When O6 P1 Sb1 Sr1 (P312) is calculated with SevenNet-0 (machine-learned potential), the mean atomic volume is 13.1 A^3/atom.
When Cd1 Hg1 S1 Te1 (P3m1) is calculated with r²SCAN, the mean atomic volume is 30.3 A^3/atom.
When Al2 As3 Ga1 (I-4m2) (at 3 GPa) is calculated with GFN1-xTB (tight binding), the mean atomic volume is 21.5 A^3/atom.
When C1 N2 Nb3 (Cm) is calculated with SOGGA11, the mean atomic volume is 10.8 A^3/atom.
When B1 Ga1 P2 (P3m1) (+3% equibiaxial strain in (0001)) is calculated with HSE06, the mean atomic volume is 16.6 A^3/atom.
We ran MS0 on Cd3 Hg1 Se1 Te3 (P3m1) and found that its mean atomic volume is 33.2 A^3/atom.
When EuFeGe3 (I4mm) is calculated with PBEsol, the mean atomic volume is 17.8 A^3/atom.
When GeAs2Te4 (R-3m) (+2.4% biaxial strain in the (0001) plane) is calculated with LDA, the mean atomic volume is 27.2 A^3/atom.
We ran vdW-DF-cx on B1 Br2 Mg1 Na1 O3 Zn1 (R3) and found that its mean atomic volume is 21.5 A^3/atom.
When F4 K1 Mg1 Tl1 (I4mm) is calculated with LDA, the mean atomic volume is 14.4 A^3/atom.
When Br4 Cl2 Na2 Te1 (I4/m) is calculated with LDA, the mean atomic volume is 27.5 A^3/atom.
We ran mBEEF on InCu3 (P-6m2) and found that its mean atomic volume is 14.4 A^3/atom.